First-principles data

Calculations on Sc on Hf's site in HfI4 in C2/c with r2SCAN+rVV10 with HSE06 band edges (remark: further charges may be stable) yield an emission width at 300 K (electron capture at charge 0) of 0.47 eV. With r2SCAN+rVV10 with HSE06 band edges, we obtain for an O-on-Br antisite in PrOBr in P4/nmm an emission width at 300 K (electron capture at charge 0) of 0.64 eV. Calculations on a F-on-S substitution in Rb₃Ac₂BiS₆ in C2/m (on the 8j site with fractional coordinates 0.23, 0.34, 0.71) with r2SCAN+rVV10 with HSE06 band edges yield an emission width at 300 K (hole capture at charge 0) of 0.58 eV. Calculations on a missing Li atom in LiNbCl₆ in R-3 with r2SCAN+rVV10 with HSE06 band edges (remark: The perfect crystal gains by a distortion that a defect or a carrier set off in another calculation, so it is probably unstable at 0 K, and these numbers are for the undistorted form) yield an emission width at 300 K (electron capture at charge 0) of 0.65 eV. With r2SCAN with HSE06 band edges, we obtain for a vanadium-on-W substitution in RbLaW₂O₈ in C2/m (Wyck. 4i, x/a = 0.3, y/b = 0, z/c = 0.07) an emission width at 300 K (electron capture at charge 0) of 0.61 eV. Calculations on a Re-on-Si substitution in 3C-SiC in F-43m with DD-RSH-CAM yield an emission width at 300 K (electron capture at charge +2) of 0.45 eV. With r2SCAN with HSE06 band edges, we obtain for Al on Ti's site in CaTi2O5 in Pbam (site 4e at 0 0 0.24) (remark: further charges may be stable) an emission width at 300 K (electron capture at charge 0) of 0.71 eV. With r2SCAN with HSE06 band edges, we obtain for interstitial H in delafossite CuScO2 in R-3m an emission width at 300 K (hole capture at charge -1) of 0.44 eV.